Calculated properties

r2SCAN+rVV10 run on polar Pca2₁ phase of HfO2 with 12.5 cat.% Lu and 12.5 cat.% Ta, cell relaxed to zero stress, single Hf24Lu4Ta4O64 SQS, all units switched together via the tetragonal structure finished: mean anion shift relative to the cation sublattice = 0.573 Å, average effective charge carried by an anion during switching = -1.96 e
r2SCAN+rVV10 run on Ce-substituted Pca2₁ Hf0.5Zr0.5O2, 9.38% of cation sites, cell relaxed to zero stress, single Zr15Hf14Ce3O64 SQS, all units switched together via the tetragonal structure finished: mean anion shift relative to the cation sublattice = 0.548 Å, average effective charge carried by an anion during switching = -1.95 e
r2SCAN+rVV10 run on polar orthorhombic (Pca21) Hf0.5Zr0.5O2 with Sc on 6.25% of the cation sites and compensating vacancies on 1.56% of the O sites, (001) film at -3% biaxial strain, one quasi-random Hf15Zr15Sc2O63 cell, uniform polarization reversal with oxygen crossing the cation planes, through Pbcm finished: mean anion shift relative to the cation sublattice = 0.689 Å, average effective charge carried by an anion during switching = -1.93 e
r2SCAN+rVV10 run on polar orthorhombic (Pca2_1) ZrO2, Sc on 6.25% of cation sites, compensating O vacancies on 1.56% of O sites, uncompensated O vacancies on 1.56% of O sites, cell relaxed to zero stress, single Zr30Sc2O62 SQS, all units switched together through Pbcm, oxygen penetrating the cation planes finished: mean anion shift relative to the cation sublattice = 0.719 Å, average effective charge carried by an anion during switching = -2.01 e
r2SCAN+rVV10 run on wurtzite-structure AlN with 8.33% of its cation sites occupied by Lu, fully relaxed, one Al44Lu4N48 SQS, uniform switching through the layered hexagonal (P6_3/mmc) structure finished: mean anion shift relative to the cation sublattice = 1.161 Å, average effective charge carried by an anion during switching = -2.98 e
r2SCAN+rVV10 run on polar orthorhombic (Pca21) HfO2 with In on 3.12% of the cation sites and Nb on 3.12% of the cation sites, stress-free, one quasi-random Hf30InNbO64 cell, uniform polarization reversal with oxygen crossing the cation planes, through Pbcm finished: mean anion shift relative to the cation sublattice = 0.691 Å, average effective charge carried by an anion during switching = -2.04 e
r2SCAN+rVV10 run on vacancy-compensated Gd-doped Pca2₁ ZrO2, Gd on 6.25% of cation sites and vacancies on 1.56% of O sites, biaxially strained (0%) (111) film, single Zr30Gd2O63 SQS, coherent polarization reversal, O-crossing path through Pbcm (cation planes traversed) finished: mean anion shift relative to the cation sublattice = 0.736 Å, average effective charge carried by an anion during switching = -2.00 e
r2SCAN+rVV10 run on lanthanum- and scandium-doped Pca2_1 HfO2 with the two dopants on 3.12% and 3.12% of the cation sites respectively and 1.56% of the O sites vacant for charge compensation, cell relaxed to zero stress, single Hf30LaScO63 SQS, all units switched together via the tetragonal structure (remark: the tetragonal structure is distorted) finished: mean anion shift relative to the cation sublattice = 0.537 Å, average effective charge carried by an anion during switching = -1.94 e